[HSE06 on r2SCAN geometries] amorphous phase of InGaZnO4 (270 K/ps quench), O atom (bonded to 1 In, 1 Ga and 1 Zn; 2.16 Å from the defect) at an O vacancy with one H 2.1 Å away (charge -1; as H on metal; the missing O was bonded to 1 Ga and 3 Zn; the metals nearest to the vacant site are Ga at 1.7 Å, Zn at 1.8 Å, Zn at 2.0 Å, Zn at 2.6 Å and Zn at 2.7 Å) (remark: such values missed their lab check; a learned potential made the glass; it may ionize in a larger cell; metals trap two of the electrons, and in HSE06 such forms are almost never as stable as charge +1; includes a lasting rearrangement of the glass): ¹⁷O quadrupole coupling constant (C_Q) = 5.53 MHz
[HSE06 on r2SCAN geometries] amorphous multicomponent oxide with In, Ga and Zn cations in a mole ratio of 1:1:4, O atom (bonded to 1 Ga and 3 Zn; 3.24 Å from the defect) at an O vacancy (charge 0; the missing O was bonded to 4 Zn; nearest metals Zn at 1.6 Å, Zn at 1.7 Å, Zn at 1.8 Å, Zn at 1.8 Å and Ga at 3.5 Å) (remark: such values missed their lab check; a learned potential made the glass): ¹⁷O quadrupole coupling constant (C_Q) = 3.07 MHz